Simulation summary

Crystal & Method & Remark & Result \\
\hline
gas-phase reaction SeMe(NEt2) → SeMe + NEt2 & r2SCAN-D4//PBE0-D3(BJ) & not checked against measurements & bond dissociation enthalpy (BDE) at 298 K 175.3 kJ mol⁻¹ \\
gas-phase reaction HfMe → Hf + Me & r2SCAN-D4//PBE0-D3(BJ) & not checked against measurements; spin-orbit coupling is treated only roughly & bond dissociation enthalpy (BDE) at 298 K 259.1 kJ mol⁻¹ \\
gas-phase reaction ReCp(CO)2(NH3) → ReCp(CO)(NH3) + CO & ωB97M-V//PBE0-D3(BJ) & not checked against measurements & bond dissociation enthalpy (BDE) at 298 K 259.0 kJ mol⁻¹; ΔG (298 K, 1 bar) 211 kJ mol⁻¹; ΔG (500 K, 1 bar) 177 kJ mol⁻¹; ΔG (700 K, 1 bar) 144 kJ mol⁻¹ \\
gas-phase reaction W(nPr)Cl5 → WCl5 + nPr & ωB97M(2)//PBE0-D3(BJ) & spin-orbit coupling is treated only roughly & bond dissociation enthalpy (BDE) at 298 K 116.9 kJ mol⁻¹ \\
gas-phase reaction ZnMe2(NH3) → ZnMe2 + NH3 & ωB97M(2)//PBE0-D3(BJ) & not checked against measurements & bond dissociation enthalpy (BDE) at 298 K 25.8 kJ mol⁻¹ \\
gas-phase reaction BMe2(NEt2) → BMe(NEt2) + Me & ωB97M(2)//PBE0-D3(BJ) & not checked against measurements & bond dissociation enthalpy (BDE) at 298 K 433.1 kJ mol⁻¹ \\
the gas-phase reaction In(SiMe3)Cl2 → InCl2 + SiMe3 & ωB97M-V//PBE0-D3(BJ) & not checked against measurements & bond dissociation enthalpy (BDE) at 298 K 281.7 kJ mol⁻¹; ΔG (298 K, 1 bar) 235 kJ mol⁻¹; ΔG (500 K, 1 bar) 201 kJ mol⁻¹; ΔG (700 K, 1 bar) 167 kJ mol⁻¹ \\
the gas-phase reaction GeH2Cl2 → GeHCl2 + H & CCSD(T)//PBE0-D3(BJ) & - & bond dissociation enthalpy (BDE) at 298 K 344.5 kJ mol⁻¹ \\
gas-phase reaction GeMe3(NHiPr) → GeMe3 + NHiPr & PBE0-D3(BJ) & not checked against measurements & bond dissociation enthalpy (BDE) at 298 K 330.4 kJ mol⁻¹; ΔS(298 K, 1 bar) for the reaction 189 J/(mol K) \\
gas-phase reaction SnH3(SiH3) → SnH2(SiH3) + H & PBE0-D3(BJ) & - & bond dissociation enthalpy (BDE) at 298 K 298.3 kJ mol⁻¹; ΔS(298 K, 1 bar) for the reaction 126 J/(mol K) \\
gas-phase reaction NbBr4 → NbBr3 + Br & PBE0-D3(BJ) & not checked against measurements & bond dissociation enthalpy (BDE) at 298 K 340.1 kJ mol⁻¹; ΔS(298 K, 1 bar) for the reaction 146 J/(mol K) \\
the gas-phase reaction Se(OtBu)2 → Se(OtBu) + OtBu & ωB97M-V//PBE0-D3(BJ) & not checked against measurements & bond dissociation enthalpy (BDE) at 298 K 242.9 kJ mol⁻¹; ΔG (298 K, 1 bar) 183 kJ mol⁻¹; ΔG (500 K, 1 bar) 141 kJ mol⁻¹; ΔG (700 K, 1 bar) 98 kJ mol⁻¹ \\